{"formula": "CoLiF4", "sg": "P21/c", "xc": "RPBE", "remark": "not the ground state", "calculated band gap [eV]": 0.16}